Simulation summary

Compound, Case, Theory, Remark, "Infrared intensity (per cell, field normal to the surface) [km/mol]"
α-cristobalite SiO2(101) surface with 4.9 single silanol groups per nm², "band of the torsion of OH bonded to Hf (one mode per cell) at the reacting site before the step Hf-O-H* + SiH3(NiPr2) → Hf-O-SiH3* + HNiPr2 (earlier: HfCl4 binds at O-H and loses Cl as HCl, then H2O replaces the grafted group's Cl with OH, releasing HCl (three times)), 1.6 nm² surface cell", rev-vdW-DF2, "not checked against measurements; less sure, as it couples to atoms that were held", 18
Si(110) covered with hydrogen except at the reacting site, "band of the Si-H stretch of SiH bonded to Ge and two Si (one mode per cell) at the reacting site after the step SiH2Cl2(g) → SiHCl2* + H* (at two bonded surface atoms (bare Ge and bare Ge)), 1.3 nm² surface cell", r2SCAN+rVV10, "not checked against measurements; this method's intensities are noisy on Si and Ge, and weak ones by twofold or more; the product may have lower forms", 3.8